Computed values

ωB97M-V//ωB97X-D3(BJ) predicts that gaseous SiH3(NSi2H6) (name: trisilylamine (TSA)) (remark: not checked against measurements) has an IP_vert of 9.73 eV and an adiabatic ionisation energy of 9.14 eV.
HSE06 at r2SCAN's lattice gives Mg on Si's site next to P on Si's site in alpha-quartz SiO2 in P3221 (charge -1, C1 symmetry, local vibrational mode: the 2nd highest of 2, mainly a stretch of O-P, in a phonon gap) (remark: its lab check passed, but had no case like this) a mode frequency (harmonic) of 1038 cm^-1.
r2SCAN+rVV10//rev-vdW-DF2 predicts that the dissociation step *CHC → *CH + *C on the (110) facet of CoSi₂ terminated by both Co and Si (remark: not checked against measurements) has a ΔE_r (each adsorbed species calculated separately) of -0.05 eV.
r²SCAN gives one F atom replacing one O atom in amorphous Ga-Zn oxide (Ga:Zn atomic ratio 1:2) (q = +1, μ_3-fluoride, Zn–F = 1.97, 2.06, 2.11 Å) (remark: a learned potential made the glass) a highest harmonic vibrational frequency of the defect atoms (host fixed) of 374 cm^-1 and a Bader charge of that F of -0.78 e.
r²SCAN gives a substitutional chlorine impurity (Cl_O) in amorphous In-Ga-Zn-O of composition In:Ga:Zn = 2:2:1 (E_F = E_CBM, chemical potentials from ½Cl₂ and ½O₂, O site with bonds of 1.93 Å to Ga, 2.09 and 2.15 Å to In and 2.15 Å to Zn before substitution) (remark: a learned potential made the glass; not checked against measurements; one site in one model; in a larger cell the conduction band may take its electrons; includes a lasting rearrangement of the glass) a defect formation energy E^f[X^q] for q = -1 of 3.61 eV.
RPBE//rev-vdW-DF2 gives the reaction Ni(iPr-dad)2* + O* → Ni(CH3CH(CH3)NCHCHNC(CH3)CH3)(iPr-dad)* + OH* on Ni(111) (iPr-dad: 1,4-diisopropyl-1,4-diazabutadiene) (remark: a lower minimum lies just before the saddle) an E_act vs. separately adsorbed reactants of 0.97 eV.
LAK on r2SCAN geometries gives an O atom (bonded to 2 In and 1 Ga; to 3 In and 1 Ga without the defect; 3.90 Å from the defect) at interstitial H (charge +1; as a hydroxyl; nearest metals Ga at 2.4 Å, Ga at 2.5 Å, In at 2.5 Å, In at 2.6 Å and Zn at 3.3 Å) in InGaZnO₄ in the amorphous state (remark: such values missed their lab check; a learned potential made the glass) a ¹⁷O QCC (C_Q) of -2.89 MHz.
scalar-relativistic r2SCAN predicts that an isolated neutral Rb–Zr atom pair (lowest electronic state found, relative to the separated-atom limit) (remark: not checked against measurements; r2SCAN's free Zr atom has a configuration that isn't the lowest in CCSD(T)) has a V(r = 3 Å) of -0.375 eV.